1. ferrous sulfide (FeS) in P63/mmc: PBE unit cell dimension a 3.332 Å, lattice parameter c 5.093 Å, theoretical density 5.961 g/cc, average nearest-neighbour interatomic distance 2.307 Å, minimum distance from Fe to any other atom 2.307 Å; vs experimental value: FeS (troilite, P-62c): density = 4.7 g/cm³
2. CsRbPdIBr5 in Imm2, sheared by +3% between the [010] and [100] axes: HSE06@PBE calculated bandgap energy 1.03 eV